Simulation summary

CaMnZn2 [P4/nmm]
functional: DFT-LDA
computed band gap: 0.0 eV

PdAu, (11-20) film, about 7 Å thick ({110} on the underlying cubic axes), with Ni for the outermost Pd
functional: GGA-PBEsol
mean distance to the nearest neighbour: 2.609 Å
height between the outermost atoms: 5.574 Å
distance from a replaced site to the nearest atom of the rest of the film: 2.458 Å